Calculated properties

Crystal	Symmetry	Method	Result
Sc$_2$BaTe$_4$	Pnma, #62	the study of doping limits (r2SCAN+rVV10, against HSE06's band edges)	p-type doping limit above the VBM -0.81 eV; CBM energy minus n-type Fermi-level pinning energy -0.58 eV
TlNa$_3$I$_4$	I4/mmm, #139	the study of doping limits (r2SCAN+rVV10, against HSE06's band edges)	p-type doping limit above the VBM -1.26 eV; CBM energy minus n-type Fermi-level pinning energy 1.57 eV
YInSe2	R-3m	the study of doping limits (r2SCAN+rVV10, against HSE06's band edges)	p-type doping limit above the VBM -0.54 eV; CBM energy minus n-type Fermi-level pinning energy 1.08 eV
SrGeN$_2$	I$\bar{4}$2d, #122	the study of doping limits (r2SCAN, against HSE06's band edges)	p-type doping limit above the VBM 0.47 eV; CBM energy minus n-type Fermi-level pinning energy 1.44 eV; max(n-type doping limit below CBM, p-type doping limit above VBM) 1.44 eV
LuLaSeS$_2$	Pnma, #62	the study of doping limits (r2SCAN, against HSE06's band edges)	p-type doping limit above the VBM -0.25 eV; CBM energy minus n-type Fermi-level pinning energy -0.29 eV; max(n-type doping limit below CBM, p-type doping limit above VBM) -0.25 eV
PtNa$_2$H$_6$	Fm$\bar{3}$m, #225	the study of doping limits (r2SCAN, against HSE06's band edges)	p-type doping limit above the VBM 2.65 eV; CBM energy minus n-type Fermi-level pinning energy -0.27 eV
enargite-type copper thiophosphate	-	the study of doping limits (r2SCAN+rVV10, against HSE06's band edges)	p-type doping limit above the VBM -1.19 eV; CBM energy minus n-type Fermi-level pinning energy 1.09 eV
Zn$_2$GeSe$_4$	I$\bar{4}$, #82	the study of doping limits (r2SCAN+rVV10, against HSE06's band edges)	p-type doping limit above the VBM 0.28 eV; CBM energy minus n-type Fermi-level pinning energy 0.28 eV; min(n-type doping limit below CBM, p-type doping limit above VBM) 0.28 eV
wurtzite boron phosphide	-	the study of doping limits (r2SCAN, against HSE06's band edges)	p-type doping limit above the VBM -1.26 eV; CBM energy minus n-type Fermi-level pinning energy -0.93 eV
indium(I) chloride (InCl)	Cmcm, #63	the study of doping limits (r2SCAN+rVV10, against HSE06's band edges)	p-type doping limit above the VBM -0.01 eV; CBM energy minus n-type Fermi-level pinning energy 0.81 eV
potassium tetrabromoplatinate (K$_2$PtBr$_4$)	P4/mmm, #123	the study of doping limits (r2SCAN+rVV10, against HSE06's band edges)	p-type doping limit above the VBM 0.32 eV; CBM energy minus n-type Fermi-level pinning energy 0.79 eV; min(n-type doping limit below CBM, p-type doping limit above VBM) 0.32 eV
Mg2SnSe4	Pnma	the study of doping limits (r2SCAN+rVV10, against HSE06's band edges)	p-type doping limit above the VBM 0.57 eV; CBM energy minus n-type Fermi-level pinning energy 0.34 eV
KRhS2	R-3m	the study of doping limits (r2SCAN+rVV10, against HSE06's band edges)	p-type doping limit above the VBM -0.76 eV; CBM energy minus n-type Fermi-level pinning energy 0.54 eV
KCuSe	P63/mmc	the study of doping limits (r2SCAN, against HSE06's band edges)	p-type doping limit above the VBM -1.29 eV; CBM energy minus n-type Fermi-level pinning energy 0.87 eV
Sn$_2$TiO$_4$	P4$_2$/mbc, #135	the study of doping limits (r2SCAN, against HSE06's band edges)	p-type doping limit above the VBM 0.23 eV
wurtzite aluminium phosphide	-	the study of doping limits (r2SCAN, against HSE06's band edges)	p-type doping limit above the VBM -0.32 eV; CBM energy minus n-type Fermi-level pinning energy -0.52 eV
strontium zinc oxide (SrZnO$_2$)	Pnma, #62	the study of doping limits (r2SCAN, against HSE06's band edges)	p-type doping limit above the VBM 0.32 eV; CBM energy minus n-type Fermi-level pinning energy 0.14 eV
orthorhombic K₂ZnO₂	Ibam	the study of doping limits (r2SCAN, against HSE06's band edges)	p-type doping limit above the VBM 0.08 eV; CBM energy minus n-type Fermi-level pinning energy 0.58 eV
copper(I) tetrabromoaluminate (CuAlBr$_4$)	P$\bar{4}$2c, #112	the study of doping limits (r2SCAN, against HSE06's band edges)	p-type doping limit above the VBM -0.13 eV; CBM energy minus n-type Fermi-level pinning energy 2.44 eV
rock-salt calcium telluride	-	the study of doping limits (r2SCAN+rVV10, against HSE06's band edges)	p-type doping limit above the VBM -0.90 eV; CBM energy minus n-type Fermi-level pinning energy -1.19 eV
CuInSnS4	Imma	the study of doping limits (r2SCAN+rVV10, against HSE06's band edges)	p-type doping limit above the VBM 0.63 eV; CBM energy minus n-type Fermi-level pinning energy -0.23 eV
SnIF	Pnma, #62	the study of doping limits (r2SCAN+rVV10, against HSE06's band edges)	p-type doping limit above the VBM 0.39 eV; CBM energy minus n-type Fermi-level pinning energy 1.69 eV
GaZn$_2$Se$_3$Br	P1, #1	the study of doping limits (r2SCAN+rVV10, against HSE06's band edges)	p-type doping limit above the VBM 0.93 eV; CBM energy minus n-type Fermi-level pinning energy 0.84 eV; min(n-type doping limit below CBM, p-type doping limit above VBM) 0.84 eV
Zn$_2$K$_2$O$_3$	P2$_1$/c, #14	the study of doping limits (r2SCAN, against HSE06's band edges)	p-type doping limit above the VBM 0.23 eV; CBM energy minus n-type Fermi-level pinning energy -0.32 eV